Simulation summary

formula  symmetry  system  theory  result
BaRhHf7O16  P1  -  r²SCAN0  volume 13 Å3/atom
La<sub>4</sub>Ga<sub>2</sub>O<sub>9</sub> cuspidine  -  -  r2SCAN  ρ 5.68 g/cm3; formation energy with respect to competing phases -4 meV atom⁻¹; cohesive energy of the solid 6.35 eV atom⁻¹
HfZr3N4  R-3m  (01-18) surface  PBEsol  surface energy 1.6 J m-2
Cs<sub>3</sub>As<sub>2</sub>Br<sub>9</sub>  P-3m1  -  r²SCANh  volume 35 Å3/atom